Simulation summary

TiWAl₄ (Amm2), +2% uniaxial deformation along [001], cell otherwise fixed / MACE-MPA-0 (machine-learned potential) / total energy per atom referenced to zero strain: 3.996 meV per atom / σ_uniaxial (tensile > 0): 4.123 GPa
MoP (molybdenum phosphide) (P6̄m2) / optB88-vdW / C13: 143.0 GPa / C33: 459.6 GPa / C44: 159.0 GPa
In₆P₂As₃Sb (P3m1) / rev-vdW-DF2 / near-Fermi-level density of states (DOS, window half-width ≈ 0.4 eV): 0.460 states/eV per atom
BiSbS₃ (Cc) / PBEsol / E_form: -0.26 eV atom⁻¹
In2GaAlO6 (R3), +3% biaxial strain in the (0001) plane / RPBE / harmonic mean of the directional hole effective masses: 1.870 m0 / total energy per atom referenced to zero strain: 21.48 meV per atom / average in-plane normal stress (+ tensile, − compressive): 9.839 GPa
GeO (germanium monoxide), isolated sheet / PBEsol / harmonic mean of the directional hole effective masses: 2.097 m0
BeCdHgSe₃ (P3m1) / PBEsol / C33: 119.1 GPa / C44: 15.94 GPa / Poisson's ratio from the Hill-averaged bulk and shear moduli: 0.354 / polycrystalline longitudinal sound velocity: 3.534 km/s / transverse wave speed cT in a polycrystalline solid: 1.678 km/s / elastic Debye temperature θD: 193.9 K
BiSe (Fm-3m) / PBE / a-axis length: 6.163 Å / calculated density: 8.172 g/cm^3 / average distance from each atom to its closest neighbor: 3.081 Å / d_min(Bi–first shell): 3.081 Å / largest Bi–ligand distance in the first coordination shell: 3.081 Å; vs experimental value: a = 5.99 Å (halite, 298 K); BiSe (nevskite, P-3m1): density = 8.31 g/cm³ (from X-ray cell)
Ba3LaTa3O12 (R3m) / PBEsol / calculated density: 8.154 g/cm^3 / average distance from each atom to its closest neighbor: 2.089 Å / a-axis length: 5.733 Å / unit-cell edge length c: 27.59 Å / average nearest-neighbor distance at the 12-coordinate Ba site: 2.850 Å
ScMgBiSb (P4/nmm) / PBE / calculated density: 6.514 g/cm^3 / average distance from each atom to its closest neighbor: 3.062 Å / a-axis length: 4.422 Å / unit-cell edge length c: 10.43 Å / average nearest-neighbor distance at the 12-coordinate Sc site: 3.370 Å
HfTi₂C₃ (C2/m), uniaxial [100] strain of -1% / PBEsol (remark: doubtful: the k-mesh, or the interpolation on it, may be too coarse) / near-Fermi-level density of states (DOS, window half-width ≈ 0.4 eV): 0.161 states/eV per atom
fcc aluminum / LAK / C44: 51.32 GPa; vs experimental value: C44 = 28.5 GPa (single crystal, 293 K, ultrasonic)